DFT results

HSE06 gives the Ti₃Sn₂O₁₀(100) surface (space group Cmm2) (top layer 5 O, then Ti₆Sn₄O₁₀, from the bulk band edges) a valence band maximum below the vacuum level of 8.62 eV.
HSE06 gives the (110) surface of Li2Ti6O13 (space group C2/m) (ending in O over O and TiO, from the bulk band edges) a valence band maximum below the vacuum level of 8.05 eV.
HSE06 predicts that the Ba₂LaNbO₆(111) surface (space group C2/m) (top layer O, then O and O, from the bulk band edges) has a valence band maximum below the vacuum level of 6.23 eV.
r²SCAN predicts that the Na₂LiGaAs₂(010) surface (space group Cmce) (top layer Na, then As, from the bulk band edges) has a valence band maximum below the vacuum level of 2.77 eV.
r²SCAN predicts that the Ba₄Sn₃O₁₀(105) surface (space group I4/mmm) (top layer a half layer of Ba₂O, then O, from the bulk band edges) has a valence band maximum below the vacuum level of 4.77 eV.
r²SCAN gives the (10-10) surface of Bi3(TeO6)(BO3) (space group P63) (ending in half a plane of O over half a plane of O and O, from the bulk band edges) a valence band maximum below the vacuum level of 6.10 eV.
r2SCAN+rVV10 gives the tin monoxide(120) surface (space group Pmn2₁) (top layer O, then Sn, from the bulk band edges) a valence band maximum below the vacuum level of 5.07 eV. In experiments on SnO (P4/nmm), the ionisation energy is 4.65 eV (film, p-type, measured in air, photoelectron spectroscopy in air).
HSE06 gives the indium niobate(110) surface (space group C2/m) (top layer O, then O and In, from the bulk band edges) a valence band maximum below the vacuum level of 8.06 eV.
HSE06 gives the (20-1) surface of Ag2HfTe3 (space group C2/m) (ending in Te over Te and HfTe, from the bulk band edges) a valence band maximum below the vacuum level of 5.26 eV.
r2SCAN+rVV10 gives the CdC₁₂N₂H₁₀Br₂(11̄1) surface (space group P1̄) (top layer 2 H, then CdC₁₂N₂H₆Br₂, from the bulk band edges) a valence band maximum below the vacuum level of 6.44 eV.
r2SCAN+rVV10 gives the ordered CdTe₀.₇₅S₀.₂₅(010) surface (space group Pmm2) (top layer CdTe, then CdTe and CdS, from the bulk band edges) a valence band maximum below the vacuum level of 5.42 eV.
HSE06 predicts that the cadmium sulfide(213̄0) surface (space group P6₃mc) (top layer CdS, then CdS, from the bulk band edges) has a valence band maximum below the vacuum level of 6.78 eV. Experimentally, CdS (phase not stated) has an ionisation energy of 7.26 eV (photothreshold).